Calculations on Ti6CSb2 [Fm-3m, #225] with r2SCAN (remark: without LO-TO splitting) yield a highest optical phonon frequency at Γ of 568 cm^-1. With PBEsol, we obtain for NbCu2 [P6_3/mmc, #194] (remark: without LO-TO splitting) a highest optical phonon frequency at Γ of 348 cm^-1. With PBEsol, we obtain for CrWCN [P3m1, #156] (remark: without LO-TO splitting) a highest optical phonon frequency at Γ of 726 cm^-1. Calculations on La6RhCo [R-3, #148] with SevenNet-0 (machine-learned potential) (remark: without LO-TO splitting) yield a highest optical phonon frequency at Γ of 119 cm^-1. With PET-OMat-S (machine-learned potential), we obtain for ordered Pt3Ge1.5Si0.5 [Amm2, #38] (remark: without LO-TO splitting) a highest optical phonon frequency at Γ of 326 cm^-1. Calculations on Hf2CSb [P6_3/mmc, #194] with PET-OMat-S (machine-learned potential) (remark: without LO-TO splitting) yield a highest optical phonon frequency at Γ of 558 cm^-1. Calculations on Ba2Cu2BiS5 [C2/m, #12] with PBEsol (remark: without LO-TO splitting) yield a highest optical phonon frequency at Γ of 347 cm^-1. Calculations on Ni2GaS3 [Cc, #9] with PBEsol (remark: without LO-TO splitting) yield a highest optical phonon frequency at Γ of 368 cm^-1. With MACE-MPA-0 (machine-learned potential), we obtain for ordered Hf0.5Ti0.5Si0.5Ge0.5 [P2_1/m, #11] (remark: without LO-TO splitting) a highest optical phonon frequency at Γ of 389 cm^-1. Calculations on YTaO4 [Pmn2_1, #31] with PBEsol (remark: without LO-TO splitting) yield a highest optical phonon frequency at Γ of 795 cm^-1. When YTaO4 (M fergusonite (monoclinic)) is measured, the highest zone-centre phonon is 825 cm⁻¹ (Raman-active modes only, Raman spectroscopy). Calculations on Ba3SrCa2 [P4/mmm, #123] with PBEsol (remark: without LO-TO splitting) yield a highest optical phonon frequency at Γ of 126 cm^-1. With PBEsol, we obtain for SrZnSb2 [I4/mmm, #139] (remark: without LO-TO splitting) a highest optical phonon frequency at Γ of 185 cm^-1. Calculations on NbMo3 [Fm-3m, #225] with SevenNet-0 (machine-learned potential) (remark: without LO-TO splitting) yield a highest optical phonon frequency at Γ of 151 cm^-1. Calculations on Y5AuTe4 [I4/m] with PBEsol (remark: without LO-TO splitting) yield a highest optical phonon frequency at Γ of 178 cm^-1. Calculations on Fe2Te [P-3m1] with r2SCAN+rVV10 (remark: doubtful; without LO-TO splitting) yield a highest optical phonon frequency at Γ of 262 cm^-1. With PET-OMat-S (machine-learned potential), we obtain for NbNi2Si2 [I4/mmm, #139] (remark: without LO-TO splitting) a highest optical phonon frequency at Γ of 535 cm^-1.